compound & system & functional & remark & ⁷¹Ga C_Q [MHz] & quadrupole asymmetry parameter η \\
\hline
a-InGaZnO$_4$ & Ga atom (neighbours O at 1.81, 1.83, 1.84 and 1.89 Å; nearest metal Zn at 3.09 Å; 2.44 Å from the defect) at interstitial H (charge +1; as a hydroxyl; nearest metals Zn at 2.2 Å, Ga at 2.4 Å, In at 2.7 Å, Ga at 2.8 Å and In at 2.9 Å) & HSE06 on r2SCAN geometries & such values missed their lab check; a learned potential made the glass & 19.0 & 0.60 \\